Calculated properties

Calculations on an orthorhombic ZrOsSi(100) slab (Pnma, no. 62) with DFT-r2SCAN yield a work function of 3.06 eV.
With DFT-r2SCAN, we obtain for the (100) surface of HfRh3B (Pm-3m) a work function of 4.11 eV.
Calculations on the (112) surface of Hf3Sn (I4/mmm) with r²SCAN+rVV10 yield a work function of 4.21 eV.
With r²SCAN+rVV10, we obtain for the (20-25) surface of Mg2RhCu3 (R-3m) a work function of 3.95 eV.
Calculations on a tetragonal Ta₄Ru(210) slab (I4/m, no. 87) with r²SCAN+rVV10 yield a work function of 4.56 eV.
With DFT-r2SCAN, we obtain for the (221) surface of Y2MgGe2 (P4/mbm) a work function of 3.61 eV.
With DFT-r2SCAN, we obtain for a hexagonal HfSe(112̄2) slab (P6̄m2, no. 187) a work function of 3.18 eV.
With DFT-r2SCAN, we obtain for a triclinic Sr₂FeIrO₆(010) slab (P1̄, no. 2) a work function of 3.50 eV.
With DFT-r2SCAN, we obtain for an orthorhombic ZrPtSi(112) slab (Pnma, no. 62) a work function of 4.31 eV.
Calculations on a cubic RhBe(310) slab (Pm3̄m, no. 221) with DFT-r2SCAN yield a work function of 4.45 eV.
Calculations on an orthorhombic Nb₅Ru(131) slab (Cmmm, no. 65) with DFT-r2SCAN yield a work function of 4.40 eV.
Calculations on a rhombohedral Ce₃Rh₄(213̄1) slab (R3̄, no. 148) with DFT-r2SCAN yield a work function of 2.60 eV.
Calculations on the (021) surface of LuCuGa2 (Cmcm) with DFT-r2SCAN yield a work function of 3.48 eV.
Calculations on a monoclinic Hf₂Nb₂C₃(001) slab (C2/m, no. 12) with DFT-PBEsol yield a work function of 3.61 eV.
With DFT-r2SCAN, we obtain for an orthorhombic Hf₃N₂(150) slab (Immm, no. 71) a work function of 2.96 eV.
Calculations on a monoclinic Hf₅TiN₅(010) slab (C2/m, no. 12) with DFT-r2SCAN yield a work function of 2.87 eV.
Calculations on an orthorhombic Ti₆Ge₅(001) slab (Ibam, no. 72) with DFT-PBEsol yield a work function of 3.62 eV.
Calculations on a tetragonal ZnSiBi₂(102) slab (I4̄2d, no. 122) with DFT-r2SCAN yield a work function of 4.20 eV.
Calculations on an anti-ThCr2Si2-type Gd₂BiO₂(103) slab with r²SCAN+rVV10 yield a work function of 3.41 eV.
Calculations on the (110) surface of Lu3SnC (Pm-3m) with r²SCAN+rVV10 yield a work function of 3.01 eV.
With DFT-r2SCAN, we obtain for the (20-3) surface of Ti3Ta2C4 (C2/m) a work function of 3.89 eV.
With DFT-r2SCAN, we obtain for a hexagonal SrPd₂Ag₃(213̄1) slab (P6/mmm, no. 191) a work function of 3.78 eV.
With r²SCAN+rVV10, we obtain for a cubic YCu(211) slab (Pm3̄m, no. 221) a work function of 3.16 eV.
With DFT-r2SCAN, we obtain for a monoclinic CuPd₅Se₈(100) slab (C2/m, no. 12) a work function of 5.62 eV.